At the r²SCAN level, tetragonal vanadium nickel phosphide (V5Ni4P4) in No. 87 shows an average QTAIM atomic volume of V of 9.9 Å3, an average QTAIM atomic volume of Ni of 10.4 Å3 and an average QTAIM atomic volume of P of 14.9 Å3.

At the r²SCAN level, orthorhombic scandium hafnium iron germanide (ScHf2Fe4Ge4) in No. 71 shows an atomic volume of 15.5 Å3/atom.

According to r2SCAN+rVV10, triclinic NiBr2F8 in No. 2 has a minimum bromine–fluorine bond distance d_min of 1.79 Å and a minimum nickel–fluorine bond distance d_min of 1.96 Å.

At the r²SCAN level, Ca2GaNbO6 in C2/m shows an elastic modulus c44 of 83.9 GPa, an elastic modulus c55 of 96.1 GPa, an elastic modulus c66 of 79.7 GPa, an elastic modulus c15 of -11.3 GPa, an elastic modulus c25 of -6.1 GPa and an elastic modulus c35 of -20.1 GPa.

According to r2SCAN+rVV10, triclinic C15H13KN2OS2 in No. 2 has a distance to the convex hull of 190 meV atom⁻¹, an atomisation energy per atom of 4.99 eV per atom and a ρ_calc of 1.54 g/cm^3.

According to r2SCAN shifted to the HSE06 gap, monoclinic rubidium lanthanum fluoride (Rb3LaF6) in No. 12 has an energy at which direct absorption first reaches 1 per micrometre of 8.26 eV, a calculated absorption onset relative to the band gap of 0.45 eV, an energy at which direct absorption first reaches 10 per micrometre of 9.22 eV, a direct-transition absorption coefficient α(589 nm) of 0.00 per μm and a photovoltaic efficiency limit of a 0.5 μm film from direct optical transitions of 0.0 %.

At the r²SCAN level, VRh5Pt6 in Immm shows a ρλ along the worst axis of 9.56 ×10⁻¹⁶ Ω m² and a spin polarization of the current of -6 %.

According to r²SCAN, orthorhombic magnesium rhodium phosphide (Mg3Rh2P2) in No. 57 has a ρλ along the worst axis of 41.2 ×10⁻¹⁶ Ω m².